Simulation summary

Calculations on Y$_5$ZrN$_6$ (C2/m, No. 12) with r²SCAN yield a V/N of 14 Å³/atom.
With Boltzmann equation in r2SCAN, we obtain for SrAs$_2$P (P$\bar{1}$, No. 2) (temperature: 300) an average phonon linewidth-to-frequency ratio at room temperature from the Boltzmann transport equation with r2SCAN of 1.84 % and a coherence fraction κ$_C$/(κ$_P$ + κ$_C$) at room temperature from r2SCAN BTE calculations of 2.78 %.